Simulation summary

- monoclinic Hf2Ta3Si4 [P21/c], neutral V_{Si} defect (next to 4 Hf, 1 Si and 4 Ta), 36 atoms/cell: optB88-vdW density of states within about 0.4 eV of the Fermi energy 0.319 states/eV per atom